Computed values

[r²SCAN] Co4Sc5Zn (P4/mmm, no. 123): V/N = 16.2 A^3/atom